Ba3NBi (P6_3/mmc) / HSE06 / density 6.142 g/cm^3 / nearest-neighbor distance averaged over all atoms 2.910 Å / lattice parameter a 7.689 Å / lattice parameter c 6.707 Å / mean distance d_avg of the 12 nearest atoms from the Bi site 3.972 Å; vs measured: a = 7.611, c = 6.679 Å (2H, BaNiO3 type)
Nb5Ir (Cmmm), on the lattice of V5Ir / r2SCAN / density of states N(E) averaged over approximately E_F ± 0.2 eV 0.575 states/eV per atom
ordered Mg0.5Cd0.5Se0.5Te0.25S0.25 (P1) / LDA / CBM effective mass 0.13 mₑ
Li2Ag2TiSe4 (C222) / DD-r2SCANH+SOC / computed minimum direct energy gap 2.861 eV